Computed values

r2SCAN+rVV10//rev-vdW-DF2 predicts that Ru(PhEt)(chd) adsorbed on Ru(10-15) precovered with 5.9 NH per nm² (1.69 nm² cell, PhEt: ethylbenzene, chd: 1,3-cyclohexadiene) (remark: the same calculation in rev-vdW-DF2 missed its lab check on clean surfaces; a bond is so stretched that an adsorbate may be little more than its pieces; the layer rearranges into a higher form than its reference, and a lower one may exist; an adsorbate's ring lies on the surface, and has nearly left its metal; it may split as it lands; the search may have missed a lower arrangement of the layer) has an adsorption energy (negative if bound) of -3.41 eV.
RPBE-D3//r2SCAN+rVV10 gives SiH2(NEt2)2 adsorbed on fluorinated β-Ga2O3(010), with 2.9 terminal F and 8.7 bridging F per nm² (coverage 0.49 × 10¹⁴ cm⁻², molecular state) (remark: not checked against measurements; the surface is metastable, as it has a lower form) an adsorption energy (negative if bound) of -1.56 eV.
optB88-vdW//rev-vdW-DF2 gives CO2 adsorbed on Al-terminated D023-ZrAl3(110) (remark: the same calculation in rev-vdW-DF2 missed its lab check) an adsorption energy (negative if bound) of -1.07 eV and a formation energy (against H2O(g), CH4(g) and H2(g)) of 0.80 eV.
rev-vdW-DF2 predicts that (CH3)2NNH2 on the (111) face of iridium precovered by N,N′-dimethylacetamidinate at 2.5 per nm² (1.61 nm² cell, Me-amd: N,N'-dimethylacetamidinate) (remark: this method missed its lab check on clean surfaces) has an adsorption energy (negative if bound) of -1.03 eV.
vdW-DF2 predicts that adsorbed SiH2I2 on bare Cu(100) (coverage 0.99 × 10¹⁴ cm⁻², molecular state) (remark: the same calculation in r2SCAN+rVV10 missed its lab check; at best metastable, as a reacted form is lower in r2SCAN+rVV10) has an adsorption energy (negative if bound) of -0.42 eV.
rev-vdW-DF2 gives N2H4 adsorbed on Rh(111) precovered with 9.9 CO per nm² (1.01 nm² cell) (remark: this method missed its lab check on clean surfaces) an adsorption energy (negative if bound) of -2.08 eV and a change in adsorption energy from the clean surface (positive if weaker) of -0.52 eV.
r2SCAN+rVV10 predicts that RuCp2 adsorbed on bare Au(111) (coverage 0.86 per nm², intact) (remark: this method missed its lab check; the real surface's reconstruction is left out) has an adsorption energy (negative if bound) of -0.82 eV.
rev-vdW-DF2//r2SCAN+rVV10 predicts that AlMe2(OiPr) adsorbed on chlorinated monoclinic HfO2(-111), with 2.3 terminal Cl and 6.9 bridging Cl per nm² (coverage 0.76 per nm², intact) (remark: not checked against measurements; counts from the monomer, though the vapour can be largely dimers) has an adsorption energy (negative if bound) of -0.70 eV.
rev-vdW-DF2 gives atomic Cl adsorbed on Al/Ru-terminated RuAl(110) (remark: this method missed its lab check) an adsorption energy (negative if bound) of -3.70 eV and a formation energy (against HCl(g) and H2(g)) of -1.42 eV.
rev-vdW-DF2//r2SCAN+rVV10 predicts that GaMe3 adsorbed on bare GaSb(110) (coverage 0.63 per nm², intact) (remark: the same calculation in r2SCAN+rVV10 missed its lab check; at best metastable, as a reacted form is lower in r2SCAN+rVV10) has an adsorption energy (negative if bound) of -0.68 eV.
optB88-vdW//rev-vdW-DF2 gives Cl* on I-precovered, Si-terminated tetragonal MoSi2(112) (5.6 I/nm²) (simulation cell of 1.24 nm² in the surface plane) (remark: the same calculation in rev-vdW-DF2 missed its lab check on clean surfaces; the surface itself rearranges; the search may have missed a lower arrangement of the layer) an adsorption energy (negative if bound) of -2.97 eV and a change in adsorption energy from the clean surface (positive if weaker) of 0.80 eV.
r2SCAN+rVV10 predicts that NF3 on an initially clean (100) surface of MgO (coverage 0.71 × 10¹⁴ cm⁻², molecular state) (remark: not checked against measurements; at best metastable, as a reacted form is lower in r2SCAN+rVV10) has an adsorption energy (negative if bound) of -0.33 eV.
optB88-vdW//rev-vdW-DF2 predicts that atomic Cl adsorbed on Si-terminated NiSi2(111) precovered with 15.6 Ni per nm² (1.15 nm² cell) (remark: the same calculation in rev-vdW-DF2 missed its lab check on clean surfaces) has an adsorption energy (negative if bound) of -3.19 eV and a change in adsorption energy from the clean surface (positive if weaker) of 0.38 eV.
rev-vdW-DF2 gives cyclo[CH(CH3)CH2CH2CH2CH2]/HfSi(210) (Si termination, b < c < a) (remark: this method missed its lab check) an adsorption energy (negative if bound) of -0.67 eV and a formation energy (against CH4(g) and H2(g)) of 3.34 eV.
RPBE//rev-vdW-DF2 gives CuI on the θ-CuAl2(101) surface terminated by Al and Cu (remark: the same calculation in rev-vdW-DF2 missed its lab check) an adsorption energy (negative if bound) of -2.54 eV and a formation energy (against Cu(s), HI(g) and H2(g)) of -1.36 eV.
optB88-vdW//rev-vdW-DF2 gives CH3C(CH2)OH adsorbed on W(110) (remark: the same calculation in rev-vdW-DF2 missed its lab check) an adsorption energy (negative if bound) of -1.93 eV and a formation energy (against CH4(g), H2O(g) and H2(g)) of 1.38 eV.
HSE06-D3//r2SCAN+rVV10 predicts that B2H6 adsorbed on fluorinated rutile TiO2(110) with 5.2 terminal and 5.2 bridging F per nm² (coverage 0.87 × 10¹⁴ cm⁻², molecular state) (remark: not checked against measurements; depends on the slab's thickness; the surface is metastable, as it has a lower form; at best metastable, as a reacted form is lower in r2SCAN+rVV10) has an adsorption energy (negative if bound) of -0.28 eV.
optB88-vdW//rev-vdW-DF2 predicts that Ti(N(CH3)2)2Cl2 adsorbed on Al-terminated Al3Ti(110) precovered with 5.0 C2H5 per nm² (simulation cell of 1.4 nm² in the surface plane) (remark: the same calculation in rev-vdW-DF2 missed its lab check on clean surfaces) has an adsorption energy (negative if bound) of -0.74 eV.
ωB97M-V//r2SCAN+rVV10 predicts that HBr on AlN(0001) with 0.75 F per top Al atom (coverage 1.00 × 10¹⁴ cm⁻², molecular state) (remark: not checked against measurements; the slab has an unscreened polarization field; at best metastable, as a reacted form is lower in r2SCAN+rVV10; a bond of the surface opens) has an adsorption energy (negative if bound) of -0.92 eV.
r2SCAN+rVV10 gives pyridine molecule adsorbed on bare Re(0001) (coverage 0.95 × 10¹⁴ cm⁻², molecular state) (remark: this method missed its lab check) an adsorption energy (negative if bound) of -2.64 eV.
HSE06-D3//r2SCAN+rVV10 gives H2O2/GaN(0001) with OH and H2O on the top-layer Ga atoms in a 3:1 ratio (coverage 0.95 × 10¹⁴ cm⁻², molecular state) (remark: not checked against measurements; the slab has an unscreened polarization field; the surface is metastable, as it has a lower form; at best metastable, as a reacted form is lower in r2SCAN+rVV10) an adsorption energy (negative if bound) of -0.81 eV.
ωB97M-V//r2SCAN+rVV10 gives Ta(NtBu)(NEt2)3 adsorbed on Si(110), with one H on each top Si atom (coverage 0.60 × 10¹⁴ cm⁻², molecular state) (remark: not checked against measurements) an adsorption energy (negative if bound) of -0.99 eV.
optB88-vdW//rev-vdW-DF2 predicts that I/NbSi2(10-12) (adatom, Si-terminated surface, preadsorbed Br at 6.5 nm⁻²) (simulation cell of 1.53 nm² in the surface plane) (remark: the same calculation in rev-vdW-DF2 missed its lab check on clean surfaces; the surface itself rearranges) has an adsorption energy (negative if bound) of -1.99 eV and a change in adsorption energy from the clean surface (positive if weaker) of 0.79 eV.
optB88-vdW//rev-vdW-DF2 predicts that AlCl3 adsorbed on Al/Rh-terminated RhAl(110) precovered with 3.0 PF3 per nm² (1.01 nm² cell) (remark: the same calculation in rev-vdW-DF2 missed its lab check on clean surfaces) has an adsorption energy (negative if bound) of -1.94 eV.
optB88-vdW//rev-vdW-DF2 gives H2O adsorbed on Mo(110) precovered with 1.1 PhMe per nm² (1.75 nm² cell) (remark: the same calculation in rev-vdW-DF2 missed its lab check on clean surfaces) an adsorption energy (negative if bound) of -0.64 eV.
rev-vdW-DF2 predicts that Co(acac)3 adsorbed on Co/Si-terminated CoSi(100) precovered with 2.6 CH3 per nm² (1.56 nm² cell, acac: acetylacetonate) (remark: this method missed its lab check on clean surfaces) has an adsorption energy (negative if bound) of -1.84 eV and a change in adsorption energy from the clean surface (positive if weaker) of 0.32 eV.
HSE06-D3//r2SCAN+rVV10 predicts that Hf(NEtMe)4 adsorbed on bare hexagonal La2O3(0001) (coverage 0.83 × 10¹⁴ cm⁻², molecular state) (remark: not checked against measurements) has an adsorption energy (negative if bound) of -3.25 eV.
RPBE//rev-vdW-DF2 predicts that MoOI adsorbed on the (110) facet of Mo5Si3 with Si as the terminating layer (remark: the same calculation in rev-vdW-DF2 missed its lab check) has an adsorption energy (negative if bound) of -3.93 eV and a formation energy (against Mo(s), HI(g), H2O(g) and H2(g)) of -1.22 eV.
r2SCAN+rVV10//rev-vdW-DF2 gives atomic I adsorbed on Ni/Si-terminated NiSi(111) precovered with 1.3 iPr-amd per nm² (1.54 nm² cell, iPr-amd: N,N'-diisopropylacetamidinate) (remark: the same calculation in rev-vdW-DF2 missed its lab check on clean surfaces; the layer rearranges into a higher form than its reference, and a lower one may exist) an adsorption energy (negative if bound) of -2.74 eV.
ωB97M-V//r2SCAN+rVV10 gives SiHMe3 adsorbed on fluorinated bixbyite In2O3(111), with 3.4 bridging F per nm² (coverage 0.56 × 10¹⁴ cm⁻², molecular state) (remark: not checked against measurements; at best metastable, as a reacted form is lower in r2SCAN+rVV10) an adsorption energy (negative if bound) of -0.85 eV.
optB88-vdW//rev-vdW-DF2 gives AlCl3 adsorbed on Al-terminated Al3Ta(110) precovered with 8.6 F per nm² (1.4 nm² cell) (remark: the same calculation in rev-vdW-DF2 missed its lab check on clean surfaces; the surface itself rearranges) an adsorption energy (negative if bound) of -1.59 eV.
r2SCAN+rVV10//rev-vdW-DF2 predicts that CH3NCH2 adsorbed on the (10-11) facet of Ni2Al3 with Al as the terminating layer (remark: the same calculation in rev-vdW-DF2 missed its lab check) has an adsorption energy (negative if bound) of -2.68 eV and a formation energy (against CH4(g), NH3(g) and H2(g)) of 0.81 eV.